rev-vdW-DF2 gives the elementary step CH$_3$NH* + * → CH$_2$NH* + H* on NiSi$_2$(111) with Si termination (remark: this method missed its lab check) an activation barrier from the adsorbed reactant of 1.04 eV.
r2SCAN+rVV10//rev-vdW-DF2 predicts that the reaction CH2OH* → CHOH* + H* on Ni-terminated δ-Ni2Si(100) (axes b < a < c) (remark: the same calculation in rev-vdW-DF2 missed its lab check) has an activation barrier from the adsorbed reactant of 0.62 eV.
rev-vdW-DF2 gives C$_2$H$_4$(a) → CH$_2$CH(a) + H(a) on the Mo(110) facet (remark: this method missed its lab check) an activation barrier from the adsorbed reactant of 0.44 eV and an energy of the transition state relative to the gas-phase reactant of -1.36 eV.
rev-vdW-DF2 gives the elementary step SiI$_2$OCH(CH$_3$)$_2$* + * → SiIOCH(CH$_3$)$_2$* + I* on C54-TiSi$_2$(111) with Si termination (remark: this method missed its lab check) an activation barrier from the adsorbed reactant of 0.15 eV.